First-principles data

* bare m-HfO$_{2}$(001) surface, etch step *HfCl + HCl(g) → *HfCl-Cl + H (on 1 O), where Cl is shared with Hf (HCl splitting its H-Cl bond; once the site has reacted with 1 HCl), in-plane supercell area: 1.06 nm2: HSE06-D3(BJ)//r²SCAN+rVV10 (remark: not checked against measurements; other bonds change too; the surface is metastable, as it has a lower form) energy of the same dissociation (from the separated reactants to its lowest product found, which may be bonded otherwise than in the equation) -1.55 eV